DFT results

bromellite (BeO), B incorporated on the Be sublattice paired with Li incorporated on the Be sublattice
functional: HSE06
remark: B_Be–Li_Be(-6) can rearrange into a lower defect; some electrons of B_Be–Li_Be(-6) may be the host's own; B_Be–Li_Be(-6) may not be converged; B_Be(-4) can rearrange into a lower defect; B_Be(-4) may not be converged
pair binding energy (energy cost of separating the pair) for B_Be′′′′ + Li_Be′ + e⁻ → (B_Be–Li_Be)′′′′′′: -1.93 eV

HgCd2S3 (space group Cc), Hg on Cd's site, site 4a at 0.5 0.08 0.5
functional: DD-RSH-CAM
(2+/0) CTL above the VBM: 0.12 eV
(2+/0) CTL below the CBM: 1.81 eV

CdSnAsP (space group I212121), O on P's site, in the growth that favours it most
functional: r2SCAN+rVV10 with HSE06 band edges
remark: further charges may be stable
formation energy with the Fermi level at midgap: 1.72 eV

(001)-oriented tetragonal La2Co3NiP4 surface (space group P-4m2), terminated by a half-occupied layer of P, with CoNi beneath
functional: r2SCAN
work function: 4.69 eV

monoclinic Zn2As2O7 (space group C2/c), H interstitial, at the chemical potential limit most favorable to the defect
functional: r2SCAN with HSE06 band edges
formation energy with the Fermi level at midgap: 0.23 eV

(010)-oriented orthorhombic CaCuSn3 surface (space group Cmmm), terminated by 2 Sn, with Cu beneath
functional: r2SCAN
work function: 4.94 eV

(100)-oriented tetragonal SmSF surface (space group P4/nmm), SmSF-terminated, with SmSF beneath
functional: r2SCAN
displacement of surface samarium atoms away from the middle of the slab: -0.06 Å
displacement of surface sulfur atoms away from the middle of the slab: 0.05 Å
displacement of surface fluorine atoms away from the middle of the slab: 0.94 Å

Pd3Bi2S2 (space group I213), (211) surface, ending in Pd over S, Bi and Pd
functional: r2SCAN
work function: 4.62 eV

monoclinic YCo3O6 (space group C2/m), F incorporated on the O sublattice, 8j site at (0.23, 0.33, 0.69)
functional: r2SCAN with HSE06 band edges
remark: further charges may be stable
PL FWHM (300 K, hole capture, initial charge 0): 0.49 eV

(001)-oriented triclinic NiV2Te2O10 surface (space group P-1), O-terminated, with O and V beneath
functional: r2SCAN+U
sphere-integrated magnetic moment of the topmost nickel atoms: 1.67 μ_B

rhombohedral ordered Ga1.5Al0.5O3 (space group R-3), O self-interstitial
functional: HSE06
zero-phonon line energy E_ZPL for capture of an electron by the defect with charge +1: 3.89 eV
Franck–Condon shift for electron capture at charge +1: 1.74 eV
luminescence band maximum for radiative capture of an electron by the defect with charge +1: 2.15 eV
luminescence band width at 300 K for capture of an electron by the defect with charge +1: 0.96 eV

CaCuBi (space group P63/mmc), neutral Bi vacancy, Bi-rich
functional: r2SCAN+rVV10
formation energy before geometry optimization: 3.66 eV
Δμ_tot: 0.0 μ_B